Calculated properties

When the reaction CoCl₂(C₂H₄)(g) → CoCl(C₂H₄)(g) + Cl(g) is calculated with PBE0-D3(BJ)//ωB97X-D3(BJ) (remark: not checked against measurements), the bond dissociation energy at 0 K is 2.99 eV.
When the band of the rock of CH3 bonded to Si (mixed with the antisymmetric Si-C stretch of CH3 bonded to Si; the 3rd highest in wavenumber of 3 such; 3 modes per cell) at the reacting site after the step Si-H* + SiMe3Cl → Si-SiMe3* + HCl on H-passivated Si(100)-2×1 surface made up of H–Si–Si–H dimers (cell area 1.2 nm²) is calculated with r2SCAN+rVV10 (remark: not checked against measurements; this method's intensities are noisy on Si and Ge, and weak ones by twofold or more; the product may have lower forms), the infrared intensity (per cell, field normal to the surface) is 0.3 km/mol.
When the reaction Ir(acac)(CO)2* → Ir(CH3C(O)CHC(CH2)O)(CO)2* + H* on Si-terminated IrSi(011) (axes b < a < c) (acac: acetylacetonate) is calculated with r2SCAN+rVV10//rev-vdW-DF2 (remark: the same calculation in rev-vdW-DF2 missed its lab check), the activation barrier from the adsorbed reactant is 0.35 eV and the energy of the transition state relative to the gas-phase reactant is -3.00 eV.
When the reaction Zr* + F* + HNMe2(g) → Zr(NMe2)* + HF(g) at a top Zr atom (originally bonded to already come out onto the surface, 6.4 Å from its site, and has 6 F) on surface-fluorinated monoclinic ZrO₂(1̄11) (F coverage: 18.0 atoms/nm²) (rebuilt surface, 1.33 nm² simulation cell) is calculated with r2SCAN+rVV10 (remark: not checked against measurements; includes a rearrangement of the surface; the surface has many rebuilt forms, and lower ones may exist; the surface is metastable, as it has a lower form), the reaction energy of the ligand's uptake is 0.72 eV.
When a Zn atom (bonded to 4 O; 2.88 Å from the defect) at interstitial H (charge +1; as a hydroxyl; nearest metals Ga at 2.4 Å, In at 2.7 Å, Ga at 2.8 Å, Zn at 2.9 Å and Ga at 2.9 Å) in a-InGaZnO₄ (low density, 5.53 g/cc) is calculated with DFT (r2SCAN) (remark: not checked against measurements; a learned potential made the glass; without the cell's charged background, about 0.2 eV higher per unit of positive charge; with the core hole its sign may differ), the initial-state Zn 1s binding-energy shift (relative to its element's mean in the defect-free film) is -0.12 eV and the initial-state Zn 1s binding-energy shift (relative to the same atom without the defect) is 0.15 eV.
We ran DFT (LDA) on a 5-layer stack of BN in Ab Bc Cb Ac Cb stacking (bottom-up stacking notation, uppercase anions) (remark: not checked against measurements) and found that its mean electrostatic potential at layer 2's atoms minus layer 1's (from the bottom) is 161.2 mV, its mean electrostatic potential at layer 3's atoms minus layer 2's (from the bottom) is 0.0 mV, its mean electrostatic potential at layer 4's atoms minus layer 3's (from the bottom) is -140.4 mV and its mean electrostatic potential at layer 5's atoms minus layer 4's (from the bottom) is 126.6 mV.
When Na5Sn2 (R-3m) (r2SCAN structure) is calculated with DFT (r2SCAN), the mean Fermi velocity is 5.89 ×10⁵ m/s.
We ran harmonic transition-state theory on r2SCAN+rVV10//rev-vdW-DF2 on the bond scission of adsorbed MoF₄ that gives MoF₃* and F* on molybdenum (321) (remark: the same calculation in rev-vdW-DF2 missed its lab check on barriers) and found that its log10 of the forward rate constant in s⁻¹ (200 °C) is 11.2, its log10 of the forward rate constant in s⁻¹ (300 °C) is 11.5, its log10 of the forward rate constant in s⁻¹ (400 °C) is 11.8 and its log10 of the backward rate constant in s⁻¹ (300 °C, per site at unit coverages) is 4.8.
We ran DFT (PBEsol) on Y/Si co-doped ZrO₂ (6.25/3.12 cat.%, antipolar o-phase, Pbca) with 1.56% of its O sites vacant for charge balance (cell and ions relaxed to zero stress, single Zr₂₉Y₂SiO₆₃ SQS cell) (remark: not checked against measurements) and found that its shortest edge of the pseudocubic cell is 5.042 Å, its middle edge of the pseudocubic cell is 5.092 Å and its longest edge of the pseudocubic cell is 5.242 Å.
We ran DFT (r2SCAN) on the inversion domain boundary of the type IDB* on (11-20) in InP (P63mc) and found that its expansion normal to the fault is 0.106 Å.
We ran r2SCAN-D4//rev-vdW-DF2 on solid Li2(diglyme)(hfac)2(H2O) (molecular crystal, space group P-1, 2 formula units per primitive cell, an ordered model of a disordered crystal) (remark: the same calculation in rev-vdW-DF2 missed its lab check on differences between like compounds) and found that its static sublimation energy (no vibrations) is 170.5 kJ/mol, its sublimation enthalpy at 298 K (estimated as the static energy minus 2RT) is 165.5 kJ/mol and its D4 dispersion part of the static sublimation energy is 74.4 kJ/mol.
We ran B3LYP-D4/C-PCM with no outer waters on aqueous [In(C3H3O4)(H2O)5]²⁺ (octahedral, singlet, ligand bound by 1 carboxyl O, protonated at carboxyl O; ligand, in any protonation state: malonate) and found that its highest harmonic wavenumber is 3797 cm-1.
When the reaction CH3C(C)CH* → CH3CC* + CH* on Si-terminated TaSi2(10-12) is calculated with rev-vdW-DF2 (remark: not checked against measurements), the reaction energy (each species adsorbed separately) is 0.33 eV.
We ran DFT (r2SCAN) on Al_Zr in an MIM capacitor (orthorhombic Hf₀.₅Zr₀.₅O₂ insulator, TiN(111) electrodes) (at interface 1, 2.8 Å from the electrode's outer plane, bonded to 6 O, 6.3×10¹³ per cm²) (remark: one site in one model; the oxide holds a little charge at the Fermi level; only its sign was checked against measurements) and found that its shift of the electron barrier (positive if the effective work function rises) is 0.08 eV.
When Li on Ga's site in wurtzite GaN (P63mc) (charge 0, spin 1, about Cs symmetry, nucleus: Ga with 4 N at 1.89 to 1.97 Å, 3.86 Å from the atom with the most spin, mean of 2 alike) is calculated with DD-PBE0 on HSE06 geometries, the quadrupole coupling eQVzz/h of ⁶⁹Ga is -17.5 MHz and the net spin on the atom (in its Voronoi cell) is -0.002 electrons.
We ran PBEsol on rescaled r2SCAN geometries (VASP) on S on P's site at the coherent twin boundary on (111) in BP (F-43m) (a rotation twin, charge +1, relative to its site in the bulk on the polar fault's lower-energy side) (remark: not checked against measurements; uncertain by about 0.005 eV from the potential step across the fault) and found that its site energy (1.0 Å from the fault's middle towards the cation face, in hexagonal stacking) is 0.060 eV, its site energy (1.6 Å from the fault's middle towards the anion face, in cubic stacking) is 0.017 eV and its site energy (4.3 Å from the fault's middle towards the anion face, in cubic stacking) is -0.003 eV.
We ran DFT (PBEsol) on polar orthorhombic (Pca21) HfO2 with Sn on 6.25% of the cation sites and uncompensated vacancies on 1.56% of the O sites (stress-free, one quasi-random Hf30Sn2O63 cell, lowest unconstrained path found for polarization reversal in 32 formula units) (remark: not checked against measurements; the path passes a structure below both polar states; the saddle is unconfirmed; a path that begins at a vacancy wasn't tried) and found that its switching barrier is 63.9 meV per formula unit.
When the gas-phase dissociation Co(NH2)(chd)⁻ → Co(chd) + NH2⁻ (chd: 1,3-cyclohexadiene) is calculated with ωB97M-V//ωB97X-D3(BJ) (remark: not checked against measurements; a ground state's spin is unsure), the dissociation energy at 0 K is 3.48 eV.
We ran transition-state theory on r2SCAN+rVV10 on the reaction Cl* + H* → HCl(g) (recombinative desorption; both atoms leave one Ge atom) with both atoms from the first of two neighbouring top atoms that aren't dimerised (GeH-Cl and GeH-H) on otherwise H-covered Si(001)-2×1, with its top three layers of Ge (2.36 nm² cell) (remark: this method missed its lab check on barriers) and found that its log10 of the rate constant of crossing the barrier in s⁻¹ (400 °C) is 0.6, its log10 of the rate constant of crossing the barrier in s⁻¹ (600 °C) is 3.7, its log10 of the rate constant of crossing the barrier in s⁻¹ (800 °C) is 5.6 and its log10 of the rate constant of crossing the barrier in s⁻¹ (1000 °C) is 6.9.
When Nb on Hf's site next to a vacancy of O in monoclinic HfO2 (P21/c) (on the O site with 4 Hf neighbours at a mean 2.20 Å, net spin 1 μB at charge 0 and 2 μB at charge -1) is calculated with HISS (remark: such values missed their lab check), the relaxation energy (charge 0, from the geometry of charge -1) is 0.85 eV, the Huang Rhys factor (charge 0, from the geometry of charge -1) is 16, the effective phonon energy (charge 0, along the 0/-1 configuration coordinate) is 46 meV, the relaxation energy (charge -1, from the geometry of charge 0) is 0.83 eV, the Huang Rhys factor (charge -1, from the geometry of charge 0) is 16 and the effective phonon energy (charge -1, along the 0/-1 configuration coordinate) is 45 meV.
When the polar dissociation of an isolated FeI(CO)₄ molecule to Fe(CO)₄⁺ and I⁻ by electron impact is calculated with ωB97M-V//ωB97X-D3(BJ) (remark: not checked against measurements; far from the other functionals; a ground state's spin is unsure), the thermochemical threshold energy at 0 K is 6.21 eV.
When Cl in place of one Ir atom 2.2 Å below the stepped Ir(211) surface (Cl relaxes off the site) is calculated with BEEF-vdW on rescaled rev-vdW-DF2 geometries (remark: the same calculation in rev-vdW-DF2 missed its lab check on pure metals; metastable, as the impurity lies over 1 eV lower away from the site), the substitution energy (Cl taken from gaseous HCl minus ½ H2, Ir returned to solid Ir) is 4.57 eV and the segregation energy (from the like site 4.6 Å deep, negative if this site is favored) is -0.46 eV.
When the gas-phase dissociation PH2(NHtBu) → PH2 + NHtBu is calculated with CCSD(T)//ωB97X-D3(BJ) (remark: not checked against measurements), the bond dissociation energy at 0 K is 3.04 eV.
When cyclo[C(C(C)(CH₃))CHCHC(CH₃)CHCH]* → cyclo[C(C(C)(CH₃))CHCHC(CH₂)CHCH]* + H* on Ru(0001) is calculated with rev-vdW-DF2, the C-H distance in the transition state (breaking bond) is 1.41 Å, the magnitude of the transition state's imaginary frequency (rigid slab) is 638 cm-1, the net Bader charge on the adsorbate in the transition state is -0.85 e and the zero-point correction to the forward barrier is -0.13 eV.